First-principles data

tetragonal Au3GeS4 in I-42m by DFT-PBEsol => energy of formation -0.03 eV per atom
tetragonal RhSc4Mg3 in P4/mmm by BEEF-vdW => energy of formation -0.27 eV per atom
trigonal SnHfSe2Te2 in P-3m1 by DFT-r2SCAN (remark: doubtful: it includes the strain energy of another functional's geometry) => energy of formation -0.70 eV per atom
CuAg in P4/nmm by DFT (LDA) => energy of formation 0.08 eV per atom
rhombohedral Al7P5As2 in R3m by SCAN+rVV10 (remark: doubtful: it includes the strain energy of another functional's geometry) => energy of formation -0.69 eV per atom
cubic Cu4AgAl in F-43m by DFT (LDA) => energy of formation -0.02 eV per atom
Ti3W5 in I-4m2 by DFT-HSE06 (remark: doubtful: it includes the strain energy of another functional's geometry) => energy of formation 0.01 eV per atom
stannite SnCu2BeSe4 by MS-PBEl (remark: doubtful: it includes the strain energy of another functional's geometry) => energy of formation -0.35 eV per atom